| Formula | Symmetry | System | Method | Remark | Energy of substitution [eV] |
|---|---|---|---|---|---|
| YB2C2 | P4/mbm | La substituting for Y, 1 in 8 | LAK | doubtful: it includes the strain energy of another functional's geometry | 0.3 |
| Rb2Sc2Bi2S | I4/mmm | Sb substituting for Bi, 1 in 10 | SevenNet-l3i5 (machine-learned potential) | - | -0.4 |
| CuZnAl4 | I422 | point defect Ag_Cu, 1 in every 4 substituted | GGA-PBEsol | doubtful: it includes the strain energy of another functional's geometry | 0.5 |
| Al2PAs | R3m | point defect Te_As, 1 in every 7 substituted | LAK | doubtful: it includes the strain energy of another functional's geometry | 1.9 |
| Cs2ReCl6 (cesium hexachlororhenate(IV)) | Fm-3m | point defect Te_Cl, 1 in every 24 substituted | MACE-MPA-0 (machine-learned potential) | - | 2.4 |
| In | Im-3m | As substituting for In, 1 in 32 | GGA-PBE | doubtful: the k-mesh, or the interpolation on it, may be too coarse | 0.0 |
| TiNiSi2 | P4/mmm | V substituting for Ti, 1 in 8 | PET-OMat-S (machine-learned potential) | - | 0.7 |
| Mg2TiGeO6 | R3 | Hf substituting for Ti, 1 in 4 | PET-OMat-S (machine-learned potential) | - | -1.0 |
| In2NAs | R3m | point defect O_N, biaxially strained by -2% in the ordered crystal's own (0001) plane, 1 out of 7 | GGA-PBEsol | - | -2.1 |
| NaCrSe2 | R-3m | Cd substituting for Na, 1 in 7 | r²SCAN | - | 1.9 |
| Ga2InN3 | P3m1 | point defect Hg_In, 1 in every 4 substituted | GGA-PBE | doubtful: it includes the strain energy of another functional's geometry | 3.0 |
| Ga4Se3S | P3m1 | As substituting for S, 1 in 4 | r2SCAN+D3(BJ) | doubtful: it includes the strain energy of another functional's geometry | 1.8 |
| α-SnO | P4/nmm | Ga substituting for Sn, under -0.75% of biaxial strain in the (001) plane, 1 in 16 | vdW-DF-C09 | doubtful: it includes the strain energy of another functional's geometry | 0.5 |
| alpha-trisilicon tetranitride | P31c | point defect Ga_Si (site 1 of 2), 1 in every 12 substituted | PET-OMat-S (machine-learned potential) | - | 3.1 |
| MoSeTe | P63mc | point defect Bi_Te, 1 in every 8 substituted | vdW-DF | doubtful: it includes the strain energy of another functional's geometry | 1.4 |
| CdZnO2 | P3m1 | F substituting for O (next to 4 Zn), 1 in 16 | PBEsol+D3 | doubtful: it includes the strain energy of another functional's geometry | -0.7 |
| InAl3O6 | R3 | point defect Sn_Al (site 1 of 3), 1 in every 12 substituted | SCAN | doubtful: it includes the strain energy of another functional's geometry | 7.1 |
| Ge5Si7 | R3 | Sn substituting for Ge (site 5 of 5), 1 in 10 | GGA-PBEsol | - | 0.4 |
| Fe3C (triiron carbide) | Pnma | point defect Co_Fe (13-fold site), 1 in every 24 substituted | r²SCAN | doubtful: it includes the strain energy of another functional's geometry | -0.2 |
| Cd2Zn2Se3Te | Pmm2 | Sb substituting for Se (site 2 of 2), 1 in 12 | optB88-vdW | doubtful: it includes the strain energy of another functional's geometry | 2.1 |
| TaWSe4 | P-3m1 | point defect As_Se (site 4 of 4), 1 in every 24 substituted | rev-vdW-DF2 | - | 1.7 |
| Ti2CN | Pmmn | S substituting for N, 1 in 8 | r²SCAN | - | 2.4 |
| AlBAs2 | R3m | point defect Si_As (next to 1 B), 1 in every 14 substituted | PET-OMAD-S+D3(BJ) (machine-learned potential) | - | 1.2 |
| Mg2PtSi | P63/mmc | Ni substituting for Pt, 1 in 8 | LDA | - | 1.4 |